First-principles data

At the r2SCAN meta-GGA level, Rh14IrZn (Amm2) shows a Rh 4d partial density of states at the Fermi level per eV per Rh atom of 1.26, an Ir 5d partial density of states at the Fermi level per eV per Ir atom of 1.02 and a Zn 3d partial density of states at the Fermi level per eV per Zn atom of 0.024.
According to r2SCAN meta-GGA, Ti2Rh2Zn3 (C2/m) has a second-order elastic constant C44 of 40.7 GPa, a second-order elastic constant C55 of 41.5 GPa, a second-order elastic constant C66 of 53.2 GPa, a second-order elastic constant C15 of 18.3 GPa, a second-order elastic constant C25 of 25.8 GPa and a second-order elastic constant C35 of 23.2 GPa.
According to r²SCAN+U, Ba2CuMgMn2F14 (P-1) has a mean Bader charge on barium atoms of 1.76 e, a mean Bader charge on copper atoms of 1.43 e, a mean Bader charge on magnesium atoms of 1.82 e, a mean Bader charge on manganese atoms of 2.04 e and a mean Bader charge on fluorine atoms of -0.78 e.
At the r2SCAN meta-GGA level, Mg3RhGa4 (C2/m) shows a width of the energy range where the principal components of Re ε differ in sign of 0.00 eV and an avg. Im ε_inter for λ from 800 to 2500 nm of 47.
According to r2SCAN meta-GGA, Y6ScIn (P4/mmm) has a ΔE_f of -0.12 eV atom⁻¹.
At the r2SCAN meta-GGA level, thorium (Fm-3m) (remark: metallic, and in good metals electrons carry most of the heat) shows an electronic thermal conductivity LσT at 300 K (Wiedemann–Franz) of 58 W/m-K, a Pugh's ratio B/G of 1.34, a longitudinal wave velocity of 3.04 km/s, a shear sound velocity of 1.86 km/s, a mean acoustic wave velocity of 2.05 km/s, a Debye temperature (Θ_D) of 192 K and a κ_L,min of 0.37 W/m-K. In the lab, it shows a longitudinal speed of sound of 2.94 km/s (293 K), a transverse speed of sound of 1.56 km/s (polycrystal, 293 K) and a Debye temperature of 165 K (α, A1).
According to r²SCAN+rVV10, BaUCuAs3 (Cmcm) has a Ba 5p orbital occupancy per atom of 6.0, a centre of gravity of the occupied Ba 5p states with respect to the top of the valence band of -13.31 eV, a U 6d orbital occupancy per atom of 3.1, a U 5f orbital occupancy per atom of 2.8, a centre of gravity of the occupied U 5f states with respect to the top of the valence band of -0.99 eV and a Cu 3d orbital occupancy per atom of 9.7.
According to r2SCAN meta-GGA, CaRu2GeN (Cmcm) has a Ru 4d orbital occupancy per atom of 7.2, a barycentre of the filled part of the Ru 4d band referenced to the Fermi energy of -2.80 eV, a Ge 4s orbital occupancy per atom of 1.4, a barycentre of the filled part of the Ge 4s band referenced to the Fermi energy of -9.61 eV, a Ge 4p orbital occupancy per atom of 3.0 and a barycentre of the filled part of the Ge 4p band referenced to the Fermi energy of -3.68 eV.
At the r²SCAN+rVV10 level, CrTa2Te6 (C2/m) shows a density of states at the Fermi energy including spin-orbit interaction of 0.34 per eV per atom.
According to r2SCAN meta-GGA, YCo3Ni2 (P6/mmm) has an average volume per atom of 13.6 Å³/atom.
According to r2SCAN meta-GGA, YIrCuGe2 (I-4m2) has an avg. Im ε_inter for λ from 800 to 2500 nm of 34.
At the r²SCAN+rVV10 level, Ca3YbSb3 (Cc) shows a Ca 3d partial density of states at the Fermi level per eV per Ca atom of 0.16, an Yb 5d partial density of states at the Fermi level per eV per Yb atom of 0.16, an Yb 4f partial density of states at the Fermi level per eV per Yb atom of 2.91, a Sb 5s partial density of states at the Fermi level per eV per Sb atom of 0.006 and a Sb 5p partial density of states at the Fermi level per eV per Sb atom of 0.55.
According to r²SCAN+rVV10, the 119Sn Mössbauer spectrum of SnAsI5 (P-1) has a tin isomer shift referenced to SnO2 or CaSnO3 of 3.78 mm/s, a Mössbauer quadrupole splitting of tin of 0.35 mm/s, a zz component of the Sn electric-field-gradient tensor in its principal axis system of -4.09 ×10²¹ V/m² and an electric field gradient asymmetry η at the tin nucleus of 0.35.
According to r2SCAN meta-GGA, Sc2HfZn6 (P6/mmm) has an unscreened Drude plasma energy of 4.68 eV, a lowest principal unscreened plasma frequency of 3.82 eV, a lowest plasmon frequency of 14.41 eV, a −ε′/ε″ (633 nm) of 0.41, a total solar absorptance of an opaque surface of 42 % and a light transmittance τ_v of a 10 nm layer of 39 %.
According to r²SCAN with spin–orbit coupling, calcium selenogallate (I422) has a hole-band spin splitting of 6 meV and a SOC-induced conduction-band spin splitting of 0.00 meV.
According to HSE06 hybrid DFT, CuVF6 (P-1) has a calculated minimum vertical gap between the valence and conduction bands of 3.41 eV.
According to r2SCAN meta-GGA, beta-ZrSi (Cmcm) has a CIE 1976 lightness of 74, a CIE a* of 2, a colour coordinate b* of 2 and a C* of 2.
At the r2SCAN meta-GGA level, La3ZnAlS7 (P63) shows a mean Bader charge on lanthanum atoms of 1.97 e, a mean Bader charge on zinc atoms of 0.78 e, a mean Bader charge on aluminum atoms of 2.35 e and a mean Bader charge on sulfur atoms of -1.29 e.
According to r²SCAN shifted to the HSE06 gap, Nb2O(PO4)2 (Cmce) has a refractive index n (λ → ∞) of 2.42, a high-frequency dielectric constant of 5.84, a refractive index at a wavelength of 589 nm of 4.29, a long-wavelength Δn of 1.175, a birefringence at 589 nm of 4.055 and a direct absorption edge (α = 1 μm⁻¹) of 1.84 eV.
At the r²SCAN+rVV10 shifted to the HSE06 gap level, Cs2Cu2HfSe4 (C222) shows a refractive index for 589 nm light polarised parallel to the a-axis of 2.50, a refractive index at 589 nm for light polarized along b of 2.35 and a n_c(589 nm) of 2.49.
At the r²SCAN+U level, nickel titanium trioxide (P1) shows an electron effective mass along a direction 2° from [100] of 4.0 mₑ and an electron effective mass at 4° from the normal to the ac plane of 42 mₑ.
At the r2SCAN meta-GGA level, Heusler Ni2MnSb (Fm-3m) shows a Sb 5p orbital occupancy per atom of 3.9 and a barycentre of the filled part of the Sb 5p band referenced to the Fermi energy of -5.18 eV.
At the r2SCAN meta-GGA level, FeRuIr4 (Pmmm) shows a calculated band-gap energy of 0.00 eV.
According to r2SCAN meta-GGA, BaPt2P2 (I4/mmm) has an average Bader volume per Ba atom of 24.6 Å³, an average Bader volume per Pt atom of 22.7 Å³ and an average Bader volume per P atom of 17.1 Å³.